Calculated properties

Within RPA@r2SCAN, YGe2 in I4/mmm is found to have an energy relative to the AlB2 type structure of 105.2 meV/atom.